Formula  Symmetry  System  Theory  Remark  Result
TiS  P63/mmc  (10-10) surface, 11.1 Å film  PBE  -  density of states within about 0.2 eV of the Fermi level 0.811 states/eV per atom
L10 FeNi  -  (110) surface plane, 8.7 Å film  PBEsol  -  density of states within about 0.2 eV of the Fermi level 0.916 states/eV per atom; largest spin moment on one atom 2.914 μB
rock-salt CdSe  -  (001) surface plane, 14.3 Å film  PBEsol+D3(BJ)  doubtful  density of states within about 0.2 eV of the Fermi level 0.180 states/eV per atom
cerium iron silicide CeFeSi  No. 129  (100) surface plane, 6.1 Å film  PBE  -  density of states within about 0.2 eV of the Fermi level 1.383 states/eV per atom; largest spin moment on one atom 0.275 μB
Ru₂Ni intermetallic  No. 164  -  PBE  -  density of states within about 0.2 eV of the Fermi level 1.390 states/eV per atom; mean Fermi velocity 3.655 10⁵ m/s
hafnium zirconium nitride Hf₄ZrN₅  No. 71  -  rev-vdW-DF2  -  density of states within about 0.2 eV of the Fermi level 0.294 states/eV per atom
NiSi2  Fm-3m  (111) surface, 15.6 Å film  LDA  -  density of states within about 0.2 eV of the Fermi level 0.321 states/eV per atom
PdAu₃ intermetallic  No. 139  (100) surface plane, 4.1 Å film  r2SCAN  -  density of states within about 0.2 eV of the Fermi level 0.441 states/eV per atom
Zr2Ag  I4/mmm  (001) surface, 17.9 Å film  PBEsol  -  density of states within about 0.2 eV of the Fermi level 1.053 states/eV per atom
CHfN₂Ti₂  No. 139  (110) surface plane, 6.6 Å film  revPBE  -  density of states within about 0.2 eV of the Fermi level 0.288 states/eV per atom
lanthanum silver copper silicide La₂AgCuSi₂  No. 187  (11-20) surface plane, 6.4 Å film  RPBE  -  density of states within about 0.2 eV of the Fermi level 0.788 states/eV per atom
tantalum tungsten sulfide TaWS₄  No. 12  two-dimensional (2D) nanosheet, 1 layer  PBE+D3(BJ)  -  density of states within about 0.2 eV of the Fermi level 0.442 states/eV per atom
copper antimonide Cu₂Sb  -  (001) slab, about 12 Å thick, with As for the outermost Sb  PBE  -  density of states within about 0.2 eV of the Fermi level 0.450 states/eV per atom
rock-salt AsIn  -  -  PBEsol  -  density of states within about 0.2 eV of the Fermi level 0.556 states/eV per atom; mean Fermi velocity 8.607 10⁵ m/s
Cr2In  I4/mmm  (110) surface, 10.6 Å film  LDA  -  density of states within about 0.2 eV of the Fermi level 1.035 states/eV per atom
LiAg₂ intermetallic  -  (001) slab, about 14 Å thick ({0001} on the underlying hexagonal axes)  PBE+D3(BJ)  -  density of states within about 0.2 eV of the Fermi level 0.299 states/eV per atom